First-principles data

* bare (0001)-oriented Ru, band of the C-O stretch of CO bonded to Ru (mixed with the C-O stretch of CO bonded to W; 2 modes per cell) at the reacting site after the step W(CO)5* → W(CO)4* + CO* (earlier: W(CO)6 dissociates at its bond to CO), 1.0 nm² cell: PBEsol (remark: not checked against measurements; the product may have lower forms) IIR per cell (E ⊥ surface) 13 km/mol
* Si₀.₅Ge₀.₅(100) with every dimer's Si capped by OH and its Ge by H, the OH groups on alternate sides of the row, band of the bend of GeH bonded to Ge and two Si (the lower in wavenumber of 2 such; one mode per cell) at the reacting site after the step O-H* + MoO2Cl2 → O-MoO2Cl* + HCl, 1.2 nm² cell: PBEsol (remark: not checked against measurements; one random arrangement of the alloy; the product may have lower forms) IIR per cell (E ⊥ surface) 0.0 km/mol
* SiO₂(101) (α-cristobalite, 4.9 single silanols/nm²), band of the bend of OH bonded to Si (the lower in wavenumber of 2 such; one mode per cell) at the reacting site after the step O-HfCl3* + tBuOH → O-HfCl2(OtBu)* + HCl (earlier: HfCl4 binds at O-H and loses Cl as HCl), 1.6 nm² cell: PBEsol (remark: not checked against measurements; the product may have lower forms) IIR per cell (E ⊥ surface) 76 km/mol
* bare (110)-oriented Mo, band of the C-C stretch of CH3 bonded to C (one mode per cell) at the reacting site before the step Et* + H* → C2H6 (earlier: C2H6 dissociates at a bond to H), 1.1 nm² cell: r²SCAN+rVV10 (remark: not checked against measurements) IIR per cell (E ⊥ surface) 0.1 km/mol
* a-InGaZnO₄ with 6.9 surface OH sites per nm², band of the O-H stretch of OH bonded to two Zn (one mode per cell) at the reacting site before the step O-H* + TiCl4 → O-TiCl3* + HCl, 1.2 nm² cell: r²SCAN+rVV10 (remark: not checked against measurements; one small patch, and a learned potential made the glass) IIR per cell (E ⊥ surface) 14 km/mol
* hydroxylated α-Al2O3(0001), with 15.3 bridging OH per nm², band of the symmetric Ru-C stretch of CH bonded to two C and Ru (one mode per cell) at the reacting site after the step O-H* + RuCp2 → O-Ru(C5H5)* + CpH, 1.4 nm² cell: rev-vdW-DF2 (remark: not checked against measurements; the product may have lower forms; less sure, as it couples to atoms that were held) IIR per cell (E ⊥ surface) 3.6 km/mol
* adsorbate-free (1̄11) face of monoclinic-phase HfO₂, band of the antisymmetric C-H stretch of CH3 bonded to Si (3 modes per cell) at the reacting site after the step SiMe2(NMe2)2 → SiMe2(NMe2)* + NMe2*, 1.3 nm² cell: PBEsol (remark: not checked against measurements; the product may have lower forms; rough, from few k-points) sum of the two in-plane components of the infrared intensity per cell 11 km/mol
* β-Si₃N₄(0001) surface terminated with 6.0 NH₂ and 6.0 NH per nm², band of the scissor of NH2 bonded to Si (the lower in wavenumber of 2 such; 2 modes per cell) at the reacting site after the step Ru(chd)(CO)3 → Ru(chd)(CO)2* + CO (chd = 1,3-cyclohexadiene), 1.5 nm² cell: r²SCAN+rVV10 (remark: not checked against measurements; the product may have lower forms) IIR per cell (E ⊥ surface) 27 km/mol